We ran r²SCAN+D3(BJ) on C6FI2N3O6 (space group C2, monoclinic) (uniaxially strained by -2% along [001]) and found that its ΔE vs. the undeformed cell is 0.201 meV atom⁻¹ and its uniaxial stress σ (positive in tension) is -0.207 GPa.